First-principles data

| compound | space group | system | method | remark | result |
|---|---|---|---|---|---|
| wurtzite AlN | P63mc | Ir on Al's site, net spin 1 μB at charge -3 and 0 μB at charge -4 | DD-r2SCAN + one-dimensional multiphonon theory with HSE06 coupling | an unsure charge correction; the repulsion is overstated; such values missed their lab check badly, and real capture can be far faster | direct multiphonon electron capture cross-section at 300 K, charge state -3 3.7e-21 cm² |
| 3C-SiC | F-43m | Co on Si's site, net spin 3 μB at charge 0 and 4 μB at charge -1, in a metastable form at charge 0 | DD-r2SCAN + one-dimensional multiphonon theory with HSE06 coupling | the spin is unsure; from an extrapolated curve; other routes probably dominate; such values missed their lab check badly, and real capture can be far faster | direct multiphonon hole capture cross-section at 300 K, charge state -1 1.8e-17 cm² |
| β-gallia | - | substitutional Pb impurity at the Ga site (Pb_Ga), at the Ga site with 6 O neighbors (average distance 2.00 Å), spin moment 0 μB in the +1 charge state and 1 μB in the 0 charge state | r2SCAN + one-dimensional multiphonon theory with HSE06 coupling | one charge is never the lowest (negative U); from an extrapolated curve; near or past the s-wave limit, so it only shows fast capture; such values missed their lab check badly, and real capture can be far faster | direct multiphonon electron capture cross-section at 300 K, charge state +1 4.2e-13 cm² |
| polar orthorhombic hafnium dioxide | Pca21 | substitutional C impurity at the O site (C_O), at the O site with 4 Hf neighbors (average distance 2.18 Å), spin moment 0 μB in the +4 charge state and 1 μB in the +3 charge state, with the +4 charge state in a metastable structure | HISS + one-dimensional multiphonon theory with HSE06 coupling | it has rearranged away from the named sites; the repulsion is overstated; depends on where the coupling is taken; such values missed their lab check badly, and real capture can be far faster | direct multiphonon hole capture cross-section at 300 K, charge state +3 3.1e-22 cm² |
| β-trisilicon tetranitride | - | Mg–Si defect pair (Mg_Si–Si_N), at the N site with 3 Si neighbors (average distance 1.74 Å), spin moment 1 μB in the -2 charge state and 0 μB in the -3 charge state | HISS + one-dimensional multiphonon theory with HSE06 coupling | the pair isn't bound at some charges; the repulsion is overstated; depends on where the coupling is taken; such values missed their lab check badly, and real capture can be far faster | direct multiphonon electron capture cross-section at 300 K, charge state -2 1e-19 cm² |
| rutile stannic oxide | - | substitutional Cu impurity at the Sn site (Cu_Sn), μ_tot(q = -1) = 2 μB, μ_tot(q = -2) = 1 μB | DD-r2SCAN + one-dimensional multiphonon theory with HSE06 coupling | depends on where the coupling is taken; such values missed their lab check badly, and real capture can be far faster | direct multiphonon electron capture cross-section at 300 K, charge state -1 1.9e-20 cm² |
| gallium(III) nitride | - | Fe–vacancy defect pair (Fe_Ga–V_Ga), μ_tot(q = -1) = 5 μB, μ_tot(q = -2) = 6 μB | r2SCAN + one-dimensional multiphonon theory with HSE06 coupling | may be a broken-symmetry spin state; the spin is unsure; a lower electronic state was found; from an extrapolated curve; other routes probably dominate; such values missed their lab check badly, and real capture can be far faster | direct multiphonon hole capture cross-section at 300 K, charge state -2 6e-20 cm² |
| tetragonal strontium titanium oxide | - | substitutional Au impurity at the Ti site (Au_Ti), μ_tot(q = 0) = 1 μB, μ_tot(q = -1) = 0 μB | HISS + one-dimensional multiphonon theory with HSE06 coupling | one charge is never the lowest (negative U); depends on the cell's size; may include a distortion of the host itself; other routes probably dominate; depends on where the coupling is taken; such values missed their lab check badly, and real capture can be far faster | direct multiphonon hole capture cross-section at 300 K, charge state -1 4.9e-16 cm² |
| anatase titania | - | substitutional vanadium impurity at the Ti site, μ_tot(q = +2) = 1 μB, μ_tot(q = +1) = 0 μB | HSE06 + one-dimensional multiphonon theory | the same atoms are lower as another defect; other routes probably dominate; such values missed their lab check badly, and real capture can be far faster | direct multiphonon electron capture cross-section at 300 K, charge state +2 4.4e-19 cm²; direct multiphonon electron capture cross-section at 150 K, charge state +2 1.2e-19 cm²; direct multiphonon electron capture cross-section at 450 K, charge state +2 2e-18 cm²; electron capture coefficient Cn at 300 K by direct multiphonon capture, initial charge state +2 5.6e-12 cm³/s; Eσ for electron capture near 300 K, initial charge state q = +2 0.08 eV |
| alpha-aluminium oxide | R-3c | substitutional As impurity at the O site (As_O), μ_tot(q = +1) = 0 μB, μ_tot(q = 0) = 1 μB | r2SCAN + one-dimensional multiphonon theory with HSE06 coupling | a lower electronic state was found; one vibration describes it poorly; other routes probably dominate; depends on where the coupling is taken; such values missed their lab check badly, and real capture can be far faster | direct multiphonon electron capture cross-section at 300 K, charge state +1 4.4e-19 cm² |
| elemental silicon | - | B–C defect pair (B_Si–C_i), μ_tot(q = +1) = 0 μB, μ_tot(q = 0) = 1 μB | HISS + one-dimensional multiphonon theory with HSE06 coupling | one vibration describes it poorly; from an extrapolated curve; other routes probably dominate; such values missed their lab check badly, and real capture can be far faster | direct multiphonon electron capture cross-section at 300 K, charge state +1 2.1e-21 cm² |
| hafnium zirconate | Pc | oxygen–zirconium divacancy (V_O–V_Zr), O site, CN = 1 Hf + 2 Zr, ⟨d⟩ = 2.11 Å, M = 0 μB (q = -2) and 1 μB (q = -3) | r2SCAN + one-dimensional multiphonon theory with HSE06 coupling | such values missed their lab check badly, and real capture can be far faster | direct multiphonon electron capture cross-section at 300 K, charge state -2 2.8e-20 cm² |